r2SCAN+rVV10 predicts that Ba5Bi2Te2 (R3) has a shear modulus of 16 GPa and a Young's modulus of 41 GPa.
r2SCAN gives Ga4Fe4B (No. 124) a bulk modulus of 88 GPa.
r2SCAN predicts that Heusler SnMnRh2 (No. 225) (elements: metals) has an energy of the cheapest swap of two unlike atoms of 1.26 eV.
r2SCAN predicts that the Nb2Cd2O7(301) surface (No. 109) (remark: perhaps lowered by a distortion) has a surface energy of 1.26 J/m2.
r2SCAN predicts that the Ni14MoSi(101) surface (No. 123) has an adsorption energy of whole NH3 in r2SCAN of -1.31 eV.
HSE06+D3 predicts that Cu4BiAsI4 (No. 160) has an energy of formation of -0.17 eV/atom.
r2SCAN gives Ac2SiO5 (No. 14) a hole self-trapping energy of 0.62 eV and a depth of the self-trapped hole's level of 1.55 eV.
r2SCAN predicts that a (011)-oriented surface of cerussite (PbCO3) has an ionization energy of 6.12 eV.
r2SCAN+rVV10 gives Th3Ni3As4 (I-43d) a volume of 19.2 Å³/atom.
r2SCAN gives Nd2Ni2Sn (Immm) a shear modulus of 26 GPa and a Young's modulus of 72 GPa.
r2SCAN+rVV10 gives TiPdSrBaO6 (No. 216) a computed band gap of 1.01 eV.
r2SCANh gives Sn8Zn15GeSi8As32 (No. 81) a volume of 23.5 Å³/atom.
r2SCAN gives Eu4MgC3P2 (Pnma) a density of 6.17 g/cm³, an energy above competing phases of 50 meV/atom, a cohesive energy of 4.73 eV/atom and a states at Fermi level of 0.21 per eV per atom.
r2SCAN+rVV10 gives the Al8In10ZnSiP20(110) surface (No. 1) (remark: may be polar) a surface energy of 1.24 J/m2.
r2SCAN predicts that the NiAs-type NiTe(10-11) surface (No. 194) (NM calculation) has a work function of 4.66 eV.
r2SCAN predicts that ZnNiLi2Sb2 (No. 33) has a largest atomic moment of 0.27 μB, a magnetisation of 0.00 T, a size of the spin polarisation at Fermi level of 0.00 % and a lead of parallel spins over the best other order of -5 meV per magnetic atom.